Computed values

LAK predicts that a sheet of Ge2CO2 (I-4m2) (2 layers) (remark: doubtful) has a m_h* (harmonic average over directions) of 0.612 m_0. r²SCAN+rVV10 gives Cu substituting for Hg (site 2 of 2) in Hg3ZnTe4 (P-4m2) (16.7% Cu) a computed gap between the highest occupied and lowest unoccupied levels of 0.000 eV. optB88-vdW gives a Mg atom occupying an Al lattice site (next to 2 N) in orthorhombic Al2In2N3P (No. 25) (site fraction 1/8) an electronic density of states near the Fermi level (within about 0.4 eV) of 0.095 states/eV per atom. PET-OMat-S (machine-learned potential) predicts that a neutral vacant S site (next to 3 Mo) in hexagonal MoTiS4 (No. 187) (supercell size: 24 atoms, reference: pure elements) (remark: doubtful: it includes the strain energy of another functional's geometry) has a formation energy E_f of 3.03 eV. GGA-PBE predicts that rhombohedral KCsBr2 (No. 166) has a computed minimum direct energy gap of 4.236 eV. GGA-PBEsol gives a neutral N interstitial in BaSn3 (P63/mmc) (24-atom cell) a maximum host-atom displacement Δr_max of 0.397 Å. LDA gives a Sn atom occupying a Sb lattice site (site 1 of 2) in a sheet of GeSb2S2Te2 (25% Sn doping) (remark: doubtful) an E_vac − E_F of 5.06 eV. GGA-PBE predicts that monoclinic SnSi2CGe2 (No. 8) has a lattice parameter a of 12.69 Å, a length of lattice vector b of 3.689 Å, a unit-cell parameter c of 5.460 Å, a D_calc of 4.746 g/cm³, an avg. NN distance r_NN of 2.155 Å and a conventional unit cell angle β of 114.6 degrees. r²SCAN predicts that a δ′-NbN(11-20) slab (No. 194) (t_film = 4.5 Å) has a computed energy band gap of 0.00 eV. Experiment gives bulk NbN (phase not stated) a band gap of 0 eV (a metal, no gap). GGA-PBEsol gives a film, in (110) orientation, of ScS (roughly 9 Å in thickness, outermost Sc sites occupied by In) an avg. NN distance r_NN of 2.569 Å, a distance between the outermost atomic planes of 9.090 Å and a nearest-neighbour separation between a substitutional atom and the host film of 2.750 Å. r²SCAN gives a neutral vacant La site in rhombohedral Al2YLaO6 (No. 155) (40 atoms per supercell) a total spin magnetic moment of the cell of 3 Bohr magnetons and a highest spin magnetic moment among all atomic sites of 0.336 Bohr magnetons. GGA-PBEsol predicts that trigonal Nb4BCP2 (No. 164) has a lattice parameter a of 3.291 Å and a unit-cell parameter c of 11.55 Å. GGA-PBE predicts that the (101) surface of θ-Al2Cu (I4/mcm) (3.8 Å film) has an E_vac − E_F of 4.44 eV. rVV10 gives SnCuO2 (P4mm) (remark: doubtful) an electronic density of states near the Fermi level (within about 0.4 eV) of 0.383 states/eV per atom. LAK gives Te substituting for P in Al3NPAs (P3m1) (1 in 4) (remark: doubtful) a total spin magnetic moment of the cell of 0.083 Bohr magnetons and a highest spin magnetic moment among all atomic sites of 0.014 Bohr magnetons. rev-vdW-DF2 predicts that an orthorhombic NbTiZrN3(010) slab (No. 44) (t_film = 4.4 Å) (remark: doubtful: it includes the strain energy of another functional's geometry) has a surface energy per unit area of 1.57 J m⁻². HSE06 gives a neutral vacant Mg site in normal spinel In2MgO4 (28 atoms per supercell) a computed max. energy gap near E_F of 1.687 eV, a computed gap between the highest occupied and lowest unoccupied levels of 1.449 eV, a total spin magnetic moment of the cell of 2 Bohr magnetons and a highest spin magnetic moment among all atomic sites of 0.442 Bohr magnetons. GGA-PBEsol gives SnGe3 (P3m1) a cell volume per atom of 25.6 A^3/atom. RPBE predicts that a chalcopyrite SnBeAs2(110) slab (t_film = 4.0 Å) (remark: doubtful: it includes the strain energy of another functional's geometry) has a surface energy per unit area of 0.57 J m⁻². GGA-PBEsol gives an ε-SnAg3(100) slab (No. 59) (t_film = 4.8 Å) an avg. NN distance r_NN of 2.914 Å, a z_max − z_min of the slab's atomic positions of 2.538 Å and a minimum nearest-neighbour distance of 2.908 Å. r²SCAN gives Cs3KTl4O4 (P1) a mean bond length at the Cs site for 3-fold coordination of 2.978 Å. LDA gives a W atom occupying a Mo lattice site (site 1 of 2) in hexagonal MoN (No. 194) (site fraction 1/16) an energy of substitution of 0.17 eV. LDA gives the (100) surface of AlCu (C2/m) (7.6 Å film) an E_vac − E_F of 4.71 eV. GGA-PBE predicts that the (010) surface of HfZrSi2 (P21/m) (3.8 Å film) has a surface energy per unit area of 1.89 J m⁻².